First-principles data

An O atom (bonded to 2 In and 2 Zn; 2.96 Å from the defect) at interstitial H (charge +1; as a hydroxyl; nearest metals Zn at 2.4 Å, Zn at 2.5 Å, Zn at 2.6 Å, Ga at 2.6 Å and In at 2.6 Å) in amorphous InGaZnO₄ quenched at 270 K/ps was studied in HSE06 on r²SCAN geometries (remark: such values missed their lab check; a learned potential made the glass), where its quadrupole coupling C_Q of ¹⁷O equals -2.18 MHz.